With r2SCAN meta-GGA, we obtain for Co6NiAs4 (space group No. 187) an As 4p orbital occupancy per atom of 3.7 and an As 4p-band center vs. EF (occupied states) of -5.11 eV. Calculations on BaAg2In3 (space group No. 63) with r2SCAN meta-GGA yield an In 5p orbital occupancy per atom of 2.5 and an In 5p-band center vs. EF (occupied states) of -2.69 eV.